Calculated properties

| Formula | Space group | System | Method | Remark | Result |
|---|---|---|---|---|---|
| ordered AlAs0.4Sb0.6 | R3m | using the Ga5As2Sb3 cell parameters | HSE06 | - | calculated Eg^dir 1.128 eV |
| CaSr2O3 | P-3m1 | +1% (0001) biaxial strain | PBEsol | without LO-TO splitting | maximum zone-center phonon frequency (no LO-TO splitting) 457 cm-1 |
| Al3Ni4Nb2Ge3 | I4/mmm | at 5 GPa | HSE06 | - | calculated band-gap energy 0.00 eV |
| NiAs-type AlAs | P63/mmc | - | LDA | - | lowest optical phonon frequency at Γ (imaginary shown as negative) 161.9 cm-1 |